When Sc-O bond breaking by F⁻(aq) in Sc2O3 modeled as a Sc(OH)2(H2O)-OSc(OH)2(H2O) cluster (microsolvated by 3 extra waters, 1 mol/L etchant, metal binds the entering ligand first) is calculated with r²SCAN-D4/SMD//B3LYP-D4 (remark: this method missed its lab check; the change with temperature is unreliable; the metal has fewer neighbors than in many solids, so may react far more easily than its film; the metal may hold too few waters; ωB97M-V's barriers on metals are below measured ones; forms with a further bridge, which can be much lower, were left out), the log10 k (Eyring, per bond, k in s⁻¹, 80 °C, 1 M etchant) is 9.1. When a single H atom adsorbed on Ag(100) is calculated with transition-state theory on PBEsol with r²SCAN+rVV10's prefactor (remark: the same calculation in r2SCAN+rVV10 missed its lab check on barriers; only a scale, as the barrier is under 3 kT), the site-to-site jump frequency per path along the easiest direction at 250 °C is 7.5e+10 s⁻¹ and the site-to-site jump frequency per path along the easiest direction at 400 °C is 1.6e+11 s⁻¹. When a layer of atomic H on the Ru(10-11) surface (hydrogen coverage 15.1 nm⁻²) is calculated with BEEF-vdW on rescaled rev-vdW-DF2 geometries (remark: the same calculation in rev-vdW-DF2 missed its lab check on pure metals), the mean adsorption energy of H per atom, gas-phase ½ H2 reference, negative if exothermic is -0.34 eV. When a Cl atom (bonded to W) of intact adsorbed WOCl4 on clean (111) surface of iridium (at a coverage of 0.98/nm²) is calculated with RPBE ΔSCF on r²SCAN+rVV10 geometries (remark: not checked against measurements; partly dissociated, with a bond stretched by over 18%; at best metastable, as a reacted form is lower; a charge-transfer final state, so the main line may lie higher), the Cl 2p3/2 BE shift (after adding the work function of the surface without adsorbates, reference: Cl attached to W in WOCl4 vapor) is -2.43 eV. We ran harmonic transition-state theory on r²SCAN+rVV10//rev-vdW-DF2 on H loss from SiH3CH3* to give SiH2CH3* and H* on the Si-terminated (110) facet of Mo3Si already carrying 11.1 C adatoms per nm² (cell cross-section 1.35 nm^2) (remark: the same calculation in rev-vdW-DF2 missed its lab check on clean surfaces' barriers; the layer has a lower arrangement that the search missed; the surface itself rearranges; counts from the reactant's rearranged layer; may include a further rebuilding of the surface; any barrier to entering the layer is left out) and found that its log10 of the unblocked reaction probability per gas-surface encounter at 300 °C (no blocking by the layer) is -3.2. We ran RPBE on rescaled rev-vdW-DF2 geometries on interstitial O in the Pd(111) subsurface (most favorable subsurface site in the top 2.15 Å for the most weakly adsorbed atom at a coverage of 10.1 O atoms per nm² (6 per supercell), the rest left on the surface) (remark: the same calculation in rev-vdW-DF2 missed its lab check on pure metals; a host atom moved far off its site; metastable, as a structure with a displaced host atom lies lower) and found that its relative energy (on-surface oxygen taken as zero) is -0.09 eV. We ran r²SCAN+rVV10 on a free-standing (110) slab of tetragonal (P42/nmc) ZrO2 with 2 cation layers (orientation given for a 3.6 × 3.6 × 5.2 Å bulk cell, uncapped film at its equilibrium in-plane lattice constants, areas referred to the as-cut film) (remark: not checked against measurements; the film left that phase as it relaxed, and what it became depends on the search) and found that its average bond distance in metal layer 1 counting inward from the surface (mean of top and bottom) is 2.057 Å. We ran r²SCAN on a N-on-B antisite adjacent to a Be dopant on a B site in h-BN in P63/mmc, No. 194 (at the experimental lattice parameters, charge state -1) and found that its Bader effective charge of an individual N atom at a distance of 2.6 Å from the defect center is -1.51 e, its Bader effective charge of an individual N atom at a distance of 2.7 Å from the defect center is -2.25 e, its Bader effective charge of an individual N atom at a distance of 3.1 Å from the defect center is -2.21 e, its q_Bader(B) averaged over 2 atoms 3.3 Å from the defect center is 2.21 e, its q_Bader(B) averaged over 2 atoms 3.4 Å from the defect center is 2.21 e and its Bader effective charge of an individual B atom at a distance of 3.7 Å from the defect center is 2.21 e. When the aqueous cleavage of the Sn-O bond of Sn(CH3)2(OH)-OSn(OH)2CH3 (a cluster model of a tin-oxo resist) by H2O2 (keeping its O-O bond) (microsolvated by 3 extra waters, 1 mol/L etchant, metal binds the entering ligand first) is calculated with ωB97M-V/SMD//B3LYP-D4 (remark: this method missed its lab check; rough, as its top isn't a saddle; the metal has fewer neighbors than in many solids, so may react far more easily than its film; the metal may hold too few waters; ωB97M-V's barriers on metals are below measured ones; forms with a further bridge, which can be much lower, were left out), the overall free-energy barrier ΔG‡ (25 °C, largest climb from the reactants or any earlier minimum) is 22.0 kJ/mol and the log10 k (Eyring, per bond, k in s⁻¹, 25 °C, 1 M etchant) is 8.9. When an ordered monolayer of the thiol C6H6S (R-SH → RS* + ½ H2, R = phenyl) on (0001) face of bare rhenium (packing density 4.36 molecules/nm², 2 per supercell) is calculated with r²SCAN+rVV10 on rev-vdW-DF2 geometries (remark: this kind of calculation missed its lab check; such changes were mostly too negative), the ΔΦ is -1.79 eV. When the reaction C(CH3)3* → H* + CH2C(CH3)2(g) (β-hydride elimination; the group's β H atom goes to a surface As atom that is two bonds from its site) at the two atoms of one dimer (As-C(CH3)3 and bare As) on otherwise clean GaAs(001)-c(4×4)β (mid-block dimer, 1.28 nm² periodic cell) is calculated with r²SCAN+rVV10 (remark: the saddle covers only part of the step), the ΔE_ZPE of activation is -0.23 eV. When the insertion Pt(CH3)2(CO)2(g) + SiCl2(g) → Pt(SiCl2CH3)(CH3)(CO)2(g) is calculated with ωB97X-D3(BJ), the S(products) − S(reactants) at 298 K and 1 bar is -176.8 J/(mol K) and the change in zero-point energy on reaction is 6.4 kJ/mol. When EtSH/ZrN(100) (clean surface) (not dissociated, surface concentration 0.73E14 cm-2) is calculated with rev-vdW-DF2, the minimum S-Zr distance between adsorbate S and surface Zr is 2.81 Å. We ran HISS on O interstitial near the amorphous La2O3/amorphous SiO2 interface (5.3 Å into amorphous La2O3 from interface 1, bonded to 3 La + 1 O at charge +2 and to 4 La at charge -2, EF at the VBM of amorphous La2O3, vs O2 molecules) (remark: one site in one model; includes a wider rearrangement of the stack; the defect moves or rebonds away from this site; not checked against measurements) and found that its E^f (q = -2) is 3.79 eV. We ran RPBE//r²SCAN+rVV10 on the ligand transfer F* + CH3COCl → Cl* + CH3COF, which hands Cl to a top Ga atom (originally bonded to 3 F and 2 O) on fluorinated β-Ga2O3(010), with 11.6 F per nm² (1.37 nm² cell) (remark: r2SCAN+rVV10 missed its lab check on barriers; a lower path may exist; the barrier may be largely the molecule's release from another site; the saddle covers only part of the step; the surface is metastable, as it has a lower form) and found that its forward activation barrier starting from the adsorbed reactant is 0.31 eV and its saddle-point energy relative to the separated reactants is 0.17 eV. When the initial complex formed between Al(CH3)2Cl and CH3SH in the gas phase before protolytic cleavage to Al(CH3S)(CH3)2 and HCl (calculated as a singlet) is calculated with ωB97X-D3(BJ), the aluminum–chlorine distance for the bond that the reaction cleaves is 2.16 Å, the MBO(Al–Cl) for the bond broken during the reaction is 1.02, the hydrogen–sulfur distance for the bond that the reaction cleaves is 1.34 Å, the MBO(H–S) for the bond broken during the reaction is 0.95, the Al–S distance (bond formed in the reaction) is 2.48 Å and the Mayer bond order of the Al–S bond formed in the reaction is 0.47. We ran PBE0-D3(BJ) on r²SCAN+rVV10 geometries on the reaction Si-O + HCl → Si-Cl + H-O of one molecule with one Si-O bond in a-SiO2 with a low mass density (local geometry of one site selected for a low transition state: Si–O 1.62 Å, Si–O–Si 129°, 4 O nearest neighbours at the attacked Si, 2 Si at the leaving O) (remark: not checked against measurements; the glass is a bond-switching model) and found that its ΔE(free molecule + empty glass → pre-reaction complex) is -0.35 eV. We ran ωB97M-V//ωB97X-D3(BJ) on SnF(N(SiMe3)2) + e⁻ → SnF + [N(SiMe3)2]⁺ (rearranged) + 2 e⁻, gas phase (hmds: bis(trimethylsilyl)amido) (remark: not checked against measurements) and found that its thermochemical onset at 0 K is 9.13 eV. We ran PBE0-D4//rev-vdW-DF2 on solid Al2(NHtBu)2Cl4 (molecular solid, space group: P21/c, formula units per primitive cell: 2, packing: hypothetical, from the Ga analog) (remark: the same calculation in rev-vdW-DF2 missed its lab check on differences between like compounds; melting and decomposition are ignored; this method overstates metal-organics' vapor pressures, on average over tenfold; a very soft mode may overstate the entropy and pressure) and found that its log10(p_vap/Pa) at 25 °C is -1.3. We ran PBEsol ΔSCF on HSE06 geometries on a Hf atom (bonded to 7 O at 2.05 to 2.60 Å and 1 Cl at 2.52 Å; bonded to the added Cl; 0.8 Å into the orthorhombic Hf0.5Zr0.5O2 from the interface) at an O vacancy with added Cl (charge -1; 0.6 Å into the orthorhombic Hf0.5Zr0.5O2 from the interface) in a stack of orthorhombic Hf0.5Zr0.5O2(100) on amorphous SiO2 (remark: atoms' shifts narrowly missed their lab check; one small model of the interface; the alloy is an ordered stand-in; the frozen core made Hf's shifts 21% too large in test molecules) and found that its ΔEB(Hf 4f) relative to the mean defect-free o-Hf0.5Zr0.5O2 line is -0.09 eV, its initial-state part of the Hf 4f shift relative to the mean line inside the orthorhombic Hf0.5Zr0.5O2 without the defect is 0.39 eV and its total minus initial-state Hf 4f binding-energy shift, both referenced to the average inside orthorhombic Hf0.5Zr0.5O2 without the defect is -0.48 eV. When one impact of a neutral 25 eV Ar atom on OH-saturated Si(111), one OH per top Si (perpendicular incidence, aimed 0.1 Å off the highest Si atom, path 0.70 Å from H (2.1 Å above the top) and 0.18 Å from O (1.7 Å above the top), substrate at 0 K, depths from the host's highest atom, positive downward, negative above) is calculated with r²SCAN molecular dynamics (remark: one trajectory, not a mean), the potential energy change at 1.2 fs is -0.01 eV, the potential energy change at 7.1 fs is 0.15 eV, the potential energy change at 13 fs is 1.93 eV, the potential energy change at 20.3 fs is 9.92 eV, the potential energy change at 21.4 fs is 11.01 eV and the potential energy change at 44.6 fs is 6.70 eV. We ran r²SCAN+rVV10//rev-vdW-DF2 on the elementary step CH2C(CH)CH* → CH2CCH* + CH* on RuAl(110) with mixed Al/Ru termination (remark: the same calculation in rev-vdW-DF2 missed its lab check; the slab's lower magnetic state isn't used) and found that its forward activation barrier from the adsorbed reactant is 0.24 eV. We ran r²SCAN on an O atom (bonded to 1 In and 2 Ga; 1.86 Å from the defect) at interstitial H (charge +1; as a hydroxyl; nearest metals Ga at 2.4 Å, Ga at 2.6 Å, Ga at 2.7 Å, In at 2.8 Å and In at 2.9 Å) in amorphous In-Ga oxide (In:Ga = 1:5) (remark: such values missed their lab check; a learned potential made the glass) and found that its ¹⁷O QCC (C_Q) is -4.73 MHz and its asymmetry ηQ of the quadrupole coupling tensor is 0.62. When a C atom (in CH3; bonded to 3 H, and to 3 Cu of the surface) of the adsorbed product of the step NMe2* → NMe* + CH3* (earlier: NMe2 is adsorbed alone) on clean (111) surface of copper (at a coverage of 1.14/nm²) is calculated with r²SCAN on r²SCAN+rVV10 geometries (remark: the product may have lower forms), the C Bader charge (ground state) is -0.41 e, the net Bader charge of the core-ionized carbon atom, core-hole charge included is -1.20 e and the increase in the adsorbate's Bader electron population with the core hole (an overestimate of the charge transfer) is 0.64.